interstitial oxygen near the interface between amorphous HfO₂ and the underlying amorphous In₃GaZn₂O₈, 1.0 Å into the amorphous HfO2 from interface 1, bonded to 1 In + 2 O at charge +2, bonded to 1 Hf + 1 In + 1 Zn at charge -2 by DFT-HSE06 (remark: one site in one model; this method missed its lab check) -> isotropic part of the 17O hyperfine tensor at the atom with the largest spin, charge state -1 -46.1 MHz